First-principles data

When an O atom (bonded to 1 In, 1 Ga and 1 Zn at 1.80 to 2.10 Å) in amorphous phase of InGaZnO4 (3 K/ps quench) (melt-quench model no. 7, without defects) is calculated with LAK on r2SCAN geometries (remark: such values missed their lab check; a learned potential made the glass), the NQCC C_Q for ¹⁷O is 5.23 MHz.